formula  space group  functional  remark  energy of mixing from Si3N4 and Ge3N4 in the Fd-3m structure [meV/atom]
ordered Si₀.₅Ge₂.₅N₄  R3̄m, no. 166  TPSS  doubtful: it includes the strain energy of another functional's geometry  7.001